DFT results

Within PBEsol, TaMoRh2 (space group P4/mmm) (1 + 1 superlattice) is found to have a bulk modulus of 278 GPa.

RuHfSi (space group P-6m2) was studied in r²SCAN, where its DOS within ~0.4 eV of EF equals 0.618 states/eV per atom.

CsGdSeS (space group P2/c) (2 + 2 superlattice) was studied in HSE12s, where its computed E_gap equals 2.49 eV.

Within r²SCAN, ordered Ba0.5Ca0.5Mg2Sb2 (space group Cmme) (periodic 2/2 multilayer) is found to have a mean atomic volume of 29.7 Å3/atom.

Within r²SCAN, ordered Cd0.5Hg0.5Te (space group P3m1) (periodic 1/1 multilayer) is found to have a density of 6.654 g/cm³, an average nearest-neighbor distance of 2.842 Å, a lattice constant a of 4.640 Å, a c of 7.606 Å, an average distance from Cd to its 4 nearest neighbors of 2.842 Å and an average distance from Hg to its 4 nearest neighbors of 2.848 Å.

ordered YTa0.5Nb0.5O4 (space group I-4) (periodic 1/1 multilayer) was studied in r²SCAN, where its me* equals 2.85 m0.

Within r²SCAN, Nb2Ru3Ge2 (space group R3m) (remark: doubtful: the gap is so narrow that the bands may be inverted) is found to have a hole conductivity effective mass (directional harmonic mean) of 0.463 m0.

ordered V2Al0.5In0.5C (space group P-6m2) (periodic 1/1 multilayer) was studied in PET-MAD-S 1.6 (machine-learned potential), where its GH equals 107.6 GPa, its Hill Young's modulus EH equals 259.3 GPa, its maximum zone-centre phonon frequency ω_max of the modelled cell equals 677.6 cm^-1, its Poisson's ratio (Hill) equals 0.205, its longitudinal wave velocity of the polycrystalline aggregate equals 6.898 km s⁻¹ and its shear sound speed (polycrystalline) equals 4.202 km s⁻¹.

Within MACE-MPA-0 (machine-learned potential), Li2BaO2 (space group I4_1/amd) is found to have a second-order elastic constant C44 of 26.33 GPa, a maximum zone-centre phonon frequency ω_max of the modelled cell of 734.2 cm^-1, a Poisson's ratio (Hill) of 0.297, a longitudinal wave velocity of the polycrystalline aggregate of 4.928 km s⁻¹, a shear sound speed (polycrystalline) of 2.649 km s⁻¹ and a ΘD (elastic) of 347.4 K.

ordered Rb0.5K0.5CuC2 (space group P-4m2) (periodic 1/1 multilayer) was studied in HSE06, where its me* equals 0.46 m0.

Within AM05, Ru4CoMnSb2 (space group P4/mmm) (periodic 1/1 multilayer) is found to have a magnetic moment per atom of 0.75 μB/atom.

Within PBEsol, Ni3Nb2 (space group P4/nmm) is found to have a formation energy per atom of -0.22 eV atom⁻¹.